Computed values

| Formula | Symmetry | Method | Electronic DOS in a window of about ±0.4 eV centered on the Fermi energy [states/eV per atom] |
|---|---|---|---|
| Mg3SiGe | Pmc21 | DFT (LDA) | 0.287 |